First-principles data

Formula & Symmetry & Functional & Result \\
\hline
La3YCu4 & P4/mmm & r2SCAN & bulk modulus 61 GPa \\
CeBe13 & Fm-3c, no. 226 & r2SCAN & net moment 0.1 μB per atom \\
Ba4Y2Cu5PdO14 & Pmmm & r2SCAN+U & field gradient Vzz (Y) -1.71 ×10²¹ V/m²; field gradient's asymmetry (Y) 0.95 \\
RbHfF5 & Cmce & r2SCAN & density 5.71 g/cm³ \\
M-antimony(III) oxyfluoride & - & r2SCAN+rVV10 & electron mass within layers 0.77 m_e; electron density of states mass 0.78 m_e; effective density of conduction states at 300 K 1.7e+19 per cm³; distance to the next conduction band 0.32 eV; hole mass 3.1 m_e; hole mass within layers 2.9 m_e \\
La4O4ICl3 & P4mm, no. 99 & r2SCAN shifted to the HSE06 gap with spin–orbit coupling & onset of direct absorption at 1 per μm 5.04 eV; calculated onset above band gap 0.51 eV; onset of direct absorption at 10 per μm 5.81 eV; direct absorption at 589 nm 0.00 per μm; efficiency of an ideal solar cell 0.5 μm thick by direct absorption 0.0 % \\
Na2CoPd2O6 & C2/m, no. 12 & r2SCAN+U & electron density of states mass 3.1 m_e; effective density of conduction states at 300 K 1.4e+20 per cm³; distance to the next conduction band of its spin 0.10 eV; hole mass 13 m_e; hole density of states mass 14 m_e; effective density of valence states at 300 K 1.3e+21 per cm³ \\
La2EuS4 & I-42d, no. 122 & r2SCAN shifted to the HSE06 gap & refractive index at long wavelengths 2.59; electronic permittivity 6.70; refractive index at 589 nm 3.10; birefringence at long wavelengths 0.033; birefringence at 589 nm 0.197; onset of direct absorption at 1 per μm 1.88 eV \\
Ti8Al4C3O & P-3m1, no. 164 & r2SCAN & nearest neighbours (Ti–C) 2.09 Å; nearest neighbours (Ti–O) 2.13 Å; nearest neighbours (Ti–Al) 2.79 Å \\
CaMg2BiN & P4/mmm, no. 123 & r2SCAN & absorption of a small sphere in water (400 to 700 nm) 6.9 μm²/μm³; absorption of a small sphere in water (700 to 1350 nm) 2.8 μm²/μm³ \\
KIn3Cl6 & P2_1/c, no. 14 & r2SCAN+rVV10 & electron mass (along b) 3.0 m_e; electron mass (at 9° from the normal to the ab plane) 4.0 m_e; electron mass (at 9° from a) 7.3 m_e \\
ordered Mg0.5Zn0.5Rh & P4/mmm, no. 123 & r2SCAN & energy of formation -0.5 eV per atom \\